Sr3In2Cl8 [C2/m] by r2SCAN+rVV10 => nearest neighbours (Sr–Cl) 2.85 Å, nearest neighbours (In–Cl) 3.07 Å